Simulation summary

[PET-MAD, harmonic, on a structure that the potential relaxed and DFT didn't] orthorhombic CuSi₂ (space group Pmma, no. 51): frequency of the softest zone-centre optic mode with a machine-learning interatomic potential (negative when imaginary) = 16 1/cm, highest Γ-point phonon frequency without LO-TO splitting (machine-learning potential) = 516 1/cm, lowest vibrational wavenumber among modes that double the unit cell (machine-learned force field, negative when imaginary) = -57 1/cm, largest imaginary phonon frequency from a machine-learning potential (given as negative, 0 if none) = -57 1/cm, highest phonon wavenumber calculated with a machine-learning force field = 516 1/cm
[hybrid DFT (HSE06)] trigonal Ac₂NiHfSbAsF₄ (space group P3m1, no. 156): calculated energy gap = 0.58 eV
[hybrid DFT (HSE06)] Rb2Ni(SO4)2·6H2O (space group P21/c): calculated min. direct gap = 6.55 eV
[DFT (r2SCAN)] monoclinic Nb₅Mn₄Pd (space group C2, no. 5): average volume per atom = 15.9 Å^3/atom
[r²SCAN+rVV10] tetragonal Pd₆AuHg₉Te₂ (space group P4̄m2, no. 115): E_form = -0.17 eV atom⁻¹
[DFT (r2SCAN)] TaMo2MnC2 (space group Pc): largest atomic magnetic moment = 2.78 μB, μ0M = 0.41 T, absolute spin polarisation at the Fermi level = 5 %, E(lowest non-FM order) − E(FM) = 21.8 meV per magnetic atom
[r²SCAN+U] trigonal Cu₃FeGaRh₃O₉ (space group P3m1, no. 156): density = 6.58 g/cm³, energy relative to competing phases = 21 meV/atom
[DFT (r2SCAN)] monoclinic Ni₂TiS₄ (space group C2/m, no. 12): average volume per atom = 16.1 Å^3/atom
[DFT (r2SCAN)] tetragonal ZrNbGe (space group I4/mmm, no. 139): E_form = -0.78 eV atom⁻¹
[r²SCAN+U] Sr2YMn2FeO9 (space group P-3c1): G-modulus = 82 GPa, E-modulus = 214 GPa
[r²SCAN+D4] Bi2ZnTiO6 (space group P2): E_form = -1.83 eV atom⁻¹
[DFT (r2SCAN)] monoclinic TiVPd₂Si₂ (space group P2₁/m, no. 11): magnetic moment = 0.00 μB/atom